Simulation summary

formula	case	theory	remark	log10 of the net rate per site in s⁻¹, ignoring competing reactions (150 °C)	log10 of the net rate per site in s⁻¹, ignoring competing reactions (250 °C)	log10 of the net rate per site in s⁻¹, ignoring competing reactions (350 °C)	log10 of the net rate per site in s⁻¹, ignoring competing reactions (450 °C)
non-crystalline Ta₂O₅ (OH coverage 4.7 nm⁻²) carrying the Ru(chd)(CO)₂* fragment of Ru(chd)(CO)₃ → Ru(chd)(CO)₂* + CO	reaction Ru(chd)(CO)2* + H2 → RuH(CO)2(chd·H)* (and then RuC8H10O2 leaves to the gas), A = 1.27 nm², P = 10 Pa	transition-state theory on HSE06-D3(BJ)//r2SCAN+rVV10	not checked against measurements; a higher saddle may lie on the way; a lower path may exist; an upper limit; one patch of a glass that a learned potential made; the precursor's own reaction is doubtful; the saddle may be that of another motion; the slab has a lower form	-5.5	-3.7	-2.5	-1.6
a-HfO₂ with chemisorbed Mo(NtBu)2(NMe2) (OH: 6.7 nm⁻², bound through O, formed from Mo(NtBu)2(NMe2)2 + O-H* with HNMe2 released)	reaction Mo(NtBu)2(NMe2)* + H2 → MoH(NtBu)(NHtBu)(NMe2)*, A = 2.39 nm², P = 10 Pa	transition-state theory on r2SCAN+rVV10	not checked against measurements; one patch of a glass that a learned potential made; other bonds change too; the product can fall back, so it assumes a further step that takes 1 s; the reference surface relaxed to a lower form; with estimated vibrations	-12.8	-12.3	-12.2	-12.1